First-principles data

| Crystal | Space group | Case | Theory | Result |
|---|---|---|---|---|
| antipolar orthorhombic (Pbca) Hf0.5Zr0.5O2 with Ta on 3.12% of the cation sites and N on 1.56% of the anion sites | - | stress-free, one quasi-random Zr16Hf15TaO63N cell | r2SCAN+rVV10 | mean Bader charge on Ta atoms 2.96 e; mean Bader charge on Hf atoms 2.73 e; mean Bader charge on Zr atoms 2.69 e; mean Bader charge on N atoms -1.63 e; mean Bader charge on O atoms -1.35 e |
| tetragonal tantalum nitride Ta₄N₅ | I4/m | - | r²SCAN | average Bader charge of Ta 2.19 e; average Bader charge of N -1.75 e |
| monoclinic (P21/c) ZrO₂ with Ta on 6.25% of cation sites and N on 3.12% of anion sites | - | 0 GPa, Zr₃₀Ta₂O₆₂N₂ quasirandom supercell, single configuration | r2SCAN+rVV10 | mean Bader charge on Ta atoms 2.94 e; mean Bader charge on Zr atoms 2.68 e; mean Bader charge on O atoms -1.34 e; mean Bader charge on N atoms -1.65 e |
| non-polar orthorhombic (Pbcn) HfO2 with Ta on 12.5% of the cation sites and compensating vacancies on 3.12% of the cation sites | - | stress-free, one quasi-random Hf27Ta4O64 cell | r2SCAN+rVV10 | mean Bader charge on Ta atoms 3.03 e; mean Bader charge on Hf atoms 2.74 e; mean Bader charge on O atoms -1.34 e |
| hexagonal TaN (tantalum(III) nitride) | P6̄2m | - | r²SCAN | average Bader charge of Ta 1.72 e; average Bader charge of N -1.72 e |
| antipolar orthorhombic (Pbca) Hf0.5Zr0.5O2 with Ta on 6.25% of the cation sites and N on 3.12% of the anion sites | - | stress-free, one quasi-random Hf15Zr15Ta2O62N2 cell | r2SCAN+rVV10 | mean Bader charge on Ta atoms 2.96 e; mean Bader charge on Hf atoms 2.73 e; mean Bader charge on Zr atoms 2.68 e; mean Bader charge on N atoms -1.64 e; mean Bader charge on O atoms -1.35 e |
| TaSi2 | P6222 | - | r²SCAN | average Bader charge of Ta 0.94 e; average Bader charge of Si -0.47 e |
| magnesium and tantalum co-doped HfO₂, monoclinic P21/c polymorph, 6.25% and 12.5% of cation sites respectively | - | 0 GPa, Hf₂₆Ta₄Mg₂O₆₄ quasirandom supercell, single configuration | r2SCAN+rVV10 | mean Bader charge on Ta atoms 3.02 e; mean Bader charge on Hf atoms 2.72 e; mean Bader charge on Mg atoms 1.78 e; mean Bader charge on O atoms -1.35 e |
| ZrO₂ in the monoclinic P21/c structure, cation sublattice 12.5% occupied by Ta and 3.12% vacant to compensate the dopant charge | - | 0 GPa, Zr₂₇Ta₄O₆₄ quasirandom supercell, single configuration | r2SCAN+rVV10 | mean Bader charge on Ta atoms 3.00 e; mean Bader charge on Zr atoms 2.68 e; mean Bader charge on O atoms -1.32 e |